| compound | symmetry | system | functional | result |
|---|---|---|---|---|
| (100) RuPS surface | No. 14 | film thickness 10.7 Å | HSE06 | mean distance to the nearest neighbour 2.212 Å; distance between the film's outermost nuclei 8.673 Å; shortest distance between two atoms 2.179 Å |
| Ba2SrIn2As4 | C2/m | (010) surface, 8.7 Å film | PBEsol | mean distance to the nearest neighbour 2.794 Å; distance between the film's outermost nuclei 7.483 Å; shortest distance between two atoms 2.360 Å |
| (010) Hf3PTe3 surface | No. 11 | film thickness 5.7 Å | r2SCAN | mean distance to the nearest neighbour 2.620 Å; distance between the film's outermost nuclei 4.857 Å; shortest distance between two atoms 2.417 Å |
| (001) Sr2NF surface | No. 227 | film thickness 5.3 Å | HSE06 | mean distance to the nearest neighbour 2.483 Å; distance between the film's outermost nuclei 2.650 Å; shortest distance between two atoms 2.447 Å |
| CaMgLa2 | P4/mmm | (110) surface, 8.5 Å film | r2SCAN | mean distance to the nearest neighbour 3.401 Å; distance between the film's outermost nuclei 5.922 Å; shortest distance between two atoms 3.206 Å |
| Rh5Zn4Si | P4/mmm | (110) surface, 6.2 Å film | r2SCAN | mean distance to the nearest neighbour 2.509 Å; distance between the film's outermost nuclei 4.341 Å; shortest distance between two atoms 2.399 Å |
| (110) Ti3Co5Al2 surface | No. 123 | film thickness 8.2 Å | PBEsol | mean distance to the nearest neighbour 2.425 Å; distance between the film's outermost nuclei 6.388 Å; shortest distance between two atoms 2.326 Å |
| (11-20) SrCu2Se2 surface | No. 164 | film thickness 6.2 Å | HSE06 | mean distance to the nearest neighbour 2.545 Å; distance between the film's outermost nuclei 4.337 Å; shortest distance between two atoms 2.396 Å |
| (11-20) K4BeP2 surface | No. 166 | film thickness 8.3 Å | HSE06 | mean distance to the nearest neighbour 2.661 Å; distance between the film's outermost nuclei 5.637 Å; shortest distance between two atoms 1.986 Å |
| Mg2ZnSi | - | film, in (010) orientation,, around 8 Å in thickness, indices relative to the ordered structure's axes, outermost Mg exchanged for Al | PBEsol | mean distance to the nearest neighbour 2.502 Å; height between the outermost atoms 5.845 Å; distance from a replaced site to the nearest atom of the rest of the film 2.402 Å |
| (100) Rb2CrCl4 surface | No. 139 | film thickness 9.9 Å | r2SCAN | mean distance to the nearest neighbour 2.676 Å; distance between the film's outermost nuclei 7.878 Å; shortest distance between two atoms 2.394 Å |
| V7Si | I4/mmm | (100) surface, 6.3 Å film | r2SCAN | mean distance to the nearest neighbour 2.484 Å; distance between the film's outermost nuclei 4.246 Å; shortest distance between two atoms 2.437 Å |
| (010) Sn2Si3C4Ge surface | No. 44 | film thickness 3.4 Å | r2SCAN | mean distance to the nearest neighbour 1.918 Å; distance between the film's outermost nuclei 9.266 Å; shortest distance between two atoms 1.770 Å |
| (0001) Fe7Co2 surface | No. 164 | film thickness 14.6 Å | r2SCAN | mean distance to the nearest neighbour 2.397 Å; distance between the film's outermost nuclei 13.74 Å; shortest distance between two atoms 2.342 Å |
| LaIrGe2 | Cmcm | (001) surface, 4.4 Å film | r2SCAN | mean distance to the nearest neighbour 2.630 Å; distance between the film's outermost nuclei 2.980 Å; shortest distance between two atoms 2.461 Å |
| (110) TiMnRuAl surface | No. 216 | film thickness 8.4 Å | PBEsol | mean distance to the nearest neighbour 2.493 Å; distance between the film's outermost nuclei 6.551 Å; shortest distance between two atoms 2.385 Å |